With rev-vdW-DF2, we obtain for SiBr2I2(a) → SiBr2I(a) + I(a) on the Si-terminated (110) face of Mo3Si (remark: this method missed its lab check; the barrier may be too low, as DFT didn't follow the whole path; the saddle is mainly another motion than the bond's breaking) a transition-state energy relative to the adsorbed reactant of 0.35 eV and a transition-state energy relative to the gas-phase reactant of -1.99 eV.
With transition-state theory on PBEsol with r2SCAN+rVV10's prefactor, we obtain for a single Cu adatom at a close-packed Cu(100) step with Ni occupying half of the edge sites in alternation (remark: the same calculation in r2SCAN+rVV10 missed its lab check on barriers; the added element's arrangement is assumed) a jump rate per path over the step edge to the lower terrace at 25 °C of 0.071 s⁻¹, a jump rate per path over the step edge to the lower terrace at 100 °C of 41 s⁻¹, a jump rate per path over the step edge to the lower terrace at 250 °C of 57000 s⁻¹ and a jump rate per path over the step edge to the lower terrace at 400 °C of 3.2e+06 s⁻¹.